Q: What does r2SCAN-D4//ωB97X-D3(BJ) give for the product complex of the gas-phase protolysis Ru(MeCp)2 + HI → Ru(MeCp)I + MeCpH (singlet; MeCpH: 1-methylcyclopentadiene) (remark: not checked against measurements)?
A: The relative enthalpy at 298 K (vs. separated reactants) is -2.2 kJ/mol.

Task: estimate the r2SCAN-D4//ωB97X-D3(BJ) result for the product complex (PC) for the ligand exchange MoH2Cl2(g) + AlH3(g) → MoH3Cl(g) + AlH2Cl(g) (S = 1) (remark: not checked against measurements).
Answer: relative enthalpy at 298 K (vs. separated reactants) -179.7 kJ/mol

Task: estimate the r2SCAN-D4//ωB97X-D3(BJ) result for the product complex of the gas-phase silylation Rh(Me-amd)(CO)2 + SiH4 → Rh(SiH3)(CO)2 + HMe-amd (singlet; HMe-amd: N,N'-dimethylacetamidine, Me-amd: N,N'-dimethylacetamidinate) (remark: not checked against measurements).
Answer: relative enthalpy at 298 K (vs. separated reactants) -65.4 kJ/mol

Task: estimate the r2SCAN-D4//ωB97X-D3(BJ) result for the product complex of the gas-phase ligand exchange Ti(N(CH3)2)2Cl2 + Si2H6 → TiH(N(CH3)2)Cl2 + CH3N(CH3)SiH2SiH3 (singlet) (remark: not checked against measurements).
Answer: relative enthalpy at 298 K (vs. separated reactants) 41.7 kJ/mol

Task: estimate the PW6B95-D3(BJ)//ωB97X-D3(BJ) result for the reactant complex of the gas-phase protolysis MoO2I2 + H2O2 → MoO2(OOH)I + HI (singlet) (remark: not checked against measurements).
Answer: relative enthalpy at 298 K (vs. separated reactants) -31.5 kJ/mol

Q: What does ωB97M-V//ωB97X-D3(BJ) give for the reactant complex of the gas-phase reaction Ru(acac)2(CO)2 + C6H5OH → Ru(OC6H5)(acac)(CO)2 + Hacac (singlet; second reactant: a molecular model of a phenolic hydroxyl; surface modeled: an oxidised carbon mask, or a resist; Hacac: acetylacetone (enol), acac: acetylacetonate) (remark: not checked against measurements)?
A: The relative enthalpy at 298 K (vs. separated reactants) is -49.3 kJ/mol.

Q: What does r2SCAN-D4//ωB97X-D3(BJ) give for the pre-reaction complex of the gas-phase protolysis W(OH)Cl5 + H2O → W(OH)2Cl4 + HCl (2S+1 = 1) (remark: not checked against measurements)?
A: The relative enthalpy at 298 K (vs. separated reactants) is -56.1 kJ/mol.

Task: estimate the ωB97M-V//ωB97X-D3(BJ) result for an intermediate of the gas-phase ligand exchange TiCpCl3 + Al(CH3)3 → Ti(CH3)Cl3 + Al(CH3)2Cp (singlet, with both the reactant and the product bonds) (remark: not checked against measurements).
Answer: relative enthalpy at 298 K (vs. separated reactants) 118.8 kJ/mol

Task: estimate the r2SCAN-D4//ωB97X-D3(BJ) result for the pre-reactive complex for gas-phase ligand exchange between Pt(CH2CHCH2)2 and BH3 to form PtH(CH2CHCH2) and BH2CH2CHCH2 (2S+1 = 1) (remark: not checked against measurements).
Answer: relative enthalpy at 298 K (vs. separated reactants) -57.2 kJ/mol

Task: estimate the r2SCAN-D4//ωB97X-D3(BJ) result for the reactant complex of the gas-phase ligand exchange Co(EtCp)2 + AlH3 → CoH(EtCp) + AlH2(EtCp) (doublet) (remark: not checked against measurements).
Answer: relative enthalpy at 298 K (vs. separated reactants) -26.9 kJ/mol

Task: estimate the PBE0-D3(BJ)//ωB97X-D3(BJ) result for the product complex of Ti(CH3CH(CH3)O)4 + CH3OH → Ti(CH3CH(CH3)O)3(CH3O) + CH3CH(CH3)OH (gas-phase protolysis) (2S+1 = 1) (remark: not checked against measurements).
Answer: relative enthalpy at 298 K (vs. separated reactants) -34.0 kJ/mol

Task: estimate the PW6B95-D3(BJ)//ωB97X-D3(BJ) (ωB97X-V for some structures) result for the pre-reactive complex for gas-phase ligand exchange between ReCl5 and SiH2I2 to form ReCl4I and SiH2ClI (S = 1) (remark: not checked against measurements; strong spin-orbit coupling is left out).
Answer: relative enthalpy at 298 K (vs. separated reactants) -21.9 kJ/mol

Q: What does ωB97M-V//ωB97X-D3(BJ) give for the pre-reactive complex for gas-phase ligand exchange between SiH2(CH3)2 and BH3 to form SiH3CH3 and BH2CH3 (2S+1 = 1) (remark: not checked against measurements)?
A: The relative enthalpy at 298 K (vs. separated reactants) is -58.1 kJ/mol.

Task: estimate the PBE0-D3(BJ)//ωB97X-D3(BJ) result for the reactant complex of the gas-phase oxidative addition Ir(C2H4)(acac) + HI → IrH(C2H4)(acac)I (singlet; acac: acetylacetonate) (remark: not checked against measurements).
Answer: relative enthalpy at 298 K (vs. separated reactants) -118.3 kJ/mol

Task: estimate the ωB97M-V//ωB97X-D3(BJ) result for the reactant complex of the gas-phase ligand exchange Sc(MeCp)3 + AlCl3 → Sc(MeCp)2Cl + Al(MeCp)Cl2 (singlet) (remark: not checked against measurements).
Answer: relative enthalpy at 298 K (vs. separated reactants) -123.3 kJ/mol

Task: estimate the PBE0-D3(BJ)//ωB97X-D3(BJ) result for the entrance-channel complex of the gas-phase Ta(CH3O)5 + CH3 → Ta(CH3O)4(HCHO) + CH4 abstraction (2S+1 = 2) (remark: not checked against measurements).
Answer: relative enthalpy at 298 K (vs. separated reactants) -7.0 kJ/mol

Q: What does PBE0-D3(BJ)//ωB97X-D3(BJ) give for the pre-reaction complex of the gas-phase protolysis Rh(NH2)3F3 + NH3 → Rh(NH2)4F2 + HF (2S+1 = 2) (remark: not checked against measurements; spin-contaminated)?
A: The relative enthalpy at 298 K (vs. separated reactants) is -52.9 kJ/mol.

Q: What does PBE0-D3(BJ)//ωB97X-D3(BJ) give for the reactant complex of the gas-phase ligand exchange Hf(N(CH3)2)4 + Zn(C2H5)2 → Hf(N(CH3)2)3(C2H5) + Zn(N(CH3)2)(C2H5) (2S+1 = 1) (remark: not checked against measurements)?
A: The relative enthalpy at 298 K (vs. separated reactants) is -37.2 kJ/mol.

Q: What does ωB97M-V//ωB97X-D3(BJ) give for the pre-reactive complex for gas-phase ligand exchange between MoOF4 and Zn(C2H5)2 to form MoO(C2H5)F3 and Zn(C2H5)F (2S+1 = 1) (remark: not checked against measurements)?
A: The relative enthalpy at 298 K (vs. separated reactants) is -26.6 kJ/mol.

Task: estimate the PBE0-D3(BJ)//ωB97X-D3(BJ) result for the reactant complex of the gas-phase ligand exchange Ta((CH3)3CN)(N(CH3)2)3 + Al(CH3)2Cl → Ta((CH3)3CN)(N(CH3)2)2Cl + Al(N(CH3)2)(CH3)2 (2S+1 = 1) (remark: not checked against measurements).
Answer: relative enthalpy at 298 K (vs. separated reactants) -150.2 kJ/mol

Task: estimate the PBE0-D3(BJ)//ωB97X-D3(BJ) result for the pre-reactive complex for gas-phase ligand exchange between GaH2F and BH3 to form GaH3 and BH2F (2S+1 = 1) (remark: not checked against measurements).
Answer: relative enthalpy at 298 K (vs. separated reactants) -139.7 kJ/mol

Task: estimate the ωB97M-V//ωB97X-D3(BJ) result for the product complex of the gas-phase ligand exchange Ta(CH3O)2(CH3)3 + Al(CH3)3 → Ta(CH3O)(CH3)4 + Al(CH3O)(CH3)2 (singlet) (remark: not checked against measurements).
Answer: relative enthalpy at 298 K (vs. separated reactants) -109.4 kJ/mol

Q: What does r2SCAN-D4//ωB97X-D3(BJ) give for the product complex of the gas-phase silylation MoH2Cp2 + Si2Cl6 → MoH(SiCl3)Cp2 + SiHCl3 (singlet) (remark: not checked against measurements)?
A: The relative enthalpy at 298 K (vs. separated reactants) is -92.8 kJ/mol.

Task: estimate the PBE0-D3(BJ)//ωB97X-D3(BJ) result for an intermediate of the gas-phase ligand exchange Rh(acac)(cod) + AlCl3 → Rh(cod)Cl + Al(acac)Cl2 (singlet, with both the old and the new bonds; acac: acetylacetonate, cod: 1,5-cyclooctadiene) (remark: not checked against measurements).
Answer: relative enthalpy at 298 K (vs. separated reactants) -155.8 kJ/mol